According to r2SCAN + T-matrix, a Pt dopant on a C site in 4H-carborundum in P6$_3$mc (polytype 4H, cubic (k) C lattice site, charge state q = +2) (remark: not checked against measurements; the defect's scattering is probably a little low; a weak resonance can come from the cell's size) has a resonant phonon-scattering frequency of 1.8 THz.